First-principles data

With r2SCAN+rVV10, we obtain for FrBiTe₂ (R-3m, rhombohedral) a n(Bi 6s) per atom summed over filled states of 2.0, a Bi 6s-band center vs. VBM (occupied states) of -10.10 eV, a n(Bi 6p) per atom summed over filled states of 2.5, a n(Te 5s) per atom summed over filled states of 1.8, a Te 5s-band center vs. VBM (occupied states) of -9.87 eV and a n(Te 5p) per atom summed over filled states of 4.7. Calculations on Mg₂NiIr₅B₂ (P4/mbm, tetragonal) with DFT-r2SCAN yield a n(Ni 3d) per atom summed over filled states of 8.6, a centre of gravity of the occupied Ni 3d states with respect to the Fermi energy of -2.25 eV, a n(Ir 5d) per atom summed over filled states of 8.1, a centre of gravity of the occupied Ir 5d states with respect to the Fermi energy of -3.23 eV, a n(B 2p) per atom summed over filled states of 2.7 and a centre of gravity of the occupied B 2p states with respect to the Fermi energy of -5.35 eV. Calculations on SrAgGa (P6₃/mmc, hexagonal) with DFT-r2SCAN yield a n(Ag 4d) per atom summed over filled states of 9.8, a centre of gravity of the occupied Ag 4d states with respect to the Fermi energy of -5.02 eV, a n(Ga 4s) per atom summed over filled states of 1.6, a centre of gravity of the occupied Ga 4s states with respect to the Fermi energy of -6.10 eV, a n(Ga 4p) per atom summed over filled states of 2.8 and a centre of gravity of the occupied Ga 4p states with respect to the Fermi energy of -1.54 eV. Calculations on RbCr₃Te₅ (C2/m, monoclinic) with r2SCAN+rVV10 yield a n(Te 5p) per atom summed over filled states of 4.6 and a Te 5p-band center vs. VBM (occupied states) of -3.05 eV. With DFT-r2SCAN, we obtain for LaY2Sn7 (Cmmm) a n(La 5d) per atom summed over filled states of 2.6, a centre of gravity of the occupied La 5d states with respect to the Fermi energy of -2.55 eV, a n(La 4f) per atom summed over filled states of 0.2, a centre of gravity of the occupied La 4f states with respect to the Fermi energy of -1.48 eV, a n(Y 4d) per atom summed over filled states of 2.2 and a centre of gravity of the occupied Y 4d states with respect to the Fermi energy of -2.19 eV. Calculations on ScRuB₄ (Cmmm, orthorhombic) with DFT-r2SCAN yield a n(Sc 3d) per atom summed over filled states of 1.7, a centre of gravity of the occupied Sc 3d states with respect to the Fermi energy of -3.45 eV, a n(Ru 4d) per atom summed over filled states of 7.0, a centre of gravity of the occupied Ru 4d states with respect to the Fermi energy of -3.52 eV, a n(B 2p) per atom summed over filled states of 2.5 and a centre of gravity of the occupied B 2p states with respect to the Fermi energy of -5.03 eV. Calculations on TlAlP₂O₇ (P2₁/c, monoclinic) with DFT-r2SCAN yield a n(Tl 6s) per atom summed over filled states of 1.9, a Tl 6s-band center vs. VBM (occupied states) of -1.91 eV, a n(Tl 6p) per atom summed over filled states of 0.4, a Tl 6p-band center vs. VBM (occupied states) of -2.86 eV, a n(Al 3p) per atom summed over filled states of 0.8 and an Al 3p-band center vs. VBM (occupied states) of -5.64 eV. Calculations on Hf₂Mo₂C₃ (C2/m, monoclinic) with DFT-r2SCAN yield a n(Hf 5d) per atom summed over filled states of 2.9, a n(Mo 4d) per atom summed over filled states of 5.0, a centre of gravity of the occupied Mo 4d states with respect to the Fermi energy of -3.40 eV, a n(C 2p) per atom summed over filled states of 3.2 and a centre of gravity of the occupied C 2p states with respect to the Fermi energy of -4.38 eV. Calculations on CsGdSe₂ (R-3m, rhombohedral) with r2SCAN+rVV10 yield a n(Cs 5p) per atom summed over filled states of 6.0, a Cs 5p-band center vs. VBM (occupied states) of -8.21 eV, a n(Gd 5d) per atom summed over filled states of 1.8, a n(Gd 4f) per atom summed over filled states of 7.1, a Gd 4f-band center vs. VBM (occupied states) of -4.28 eV and a n(Se 4p) per atom summed over filled states of 4.9. Calculations on Ba₂AuSn₃ (Fmmm, orthorhombic) with DFT-r2SCAN yield a n(Ba 5p) per atom summed over filled states of 6.0, a centre of gravity of the occupied Ba 5p states with respect to the Fermi energy of -14.01 eV, a n(Au 5d) per atom summed over filled states of 9.7, a centre of gravity of the occupied Au 5d states with respect to the Fermi energy of -4.70 eV, a n(Sn 5s) per atom summed over filled states of 1.5 and a centre of gravity of the occupied Sn 5s states with respect to the Fermi energy of -7.51 eV. With DFT-r2SCAN, we obtain for Hf5Ru6Ga (Immm) a n(Ga 4p) per atom summed over filled states of 2.2 and a centre of gravity of the occupied Ga 4p states with respect to the Fermi energy of -3.36 eV. With DFT-r2SCAN, we obtain for Au₅In₂Ge (P1, triclinic) a n(Au 5d) per atom summed over filled states of 9.7, a centre of gravity of the occupied Au 5d states with respect to the Fermi energy of -4.68 eV, a n(In 5s) per atom summed over filled states of 1.4, a centre of gravity of the occupied In 5s states with respect to the Fermi energy of -5.31 eV, a n(In 5p) per atom summed over filled states of 2.0 and a centre of gravity of the occupied In 5p states with respect to the Fermi energy of -3.96 eV.